Computed values

formula; space group; case; method; remark; surface formation energy [J m⁻²]
FeCoB2; Pmc21; (010) face, thickness t = 11.7 Å; DFT-PBEsol; -; 3.53
ε-Ti2N; P42/mnm; (001) surface, 7.5 Å film; DFT-PBE; doubtful: it includes the strain energy of another functional's geometry; 2.75
1T-PtTe2; -; (11-20) face, thickness t = 10.1 Å; DFT-PBE; doubtful: it includes the strain energy of another functional's geometry; 0.78
GeSnO4; P21/c; (001) surface, 10.3 Å film; r2SCAN+D3(BJ)-ATM; doubtful: it includes the strain energy of another functional's geometry; 1.73
AgSe; F-43m; (110) face, thickness t = 6.3 Å; r2SCAN+D3(BJ); -; 0.53
PtSeTe; P-3m1; (10-10) face, thickness t = 6.8 Å; DFT-PBE; doubtful: it includes the strain energy of another functional's geometry; 0.34
zinc-blende AlN; -; (110) face, thickness t = 7.7 Å; PBE+D3(BJ); doubtful: it includes the strain energy of another functional's geometry; 2.71
Sr; Fm-3m; (001) face, thickness t = 18.0 Å; MACE-MPA-0 (machine-learned potential); -; 0.28